DFT results

LC-ωPBE-D3(BJ)/SMD//B3LYP-D4 gives the rupture of the Si–N linkage upon OH⁻ attack on SiF₃–N(SiH₃)₂ (a molecular model of silicon nitride) in aqueous media (extra explicit waters: 4, etchant: 1 M, mechanism: associative) (remark: this method missed its lab check; a structure keeps a stray imaginary mode) a ΔG(INT1, adduct) at 25 °C relative to separated reactants of -3.5 kJ/mol.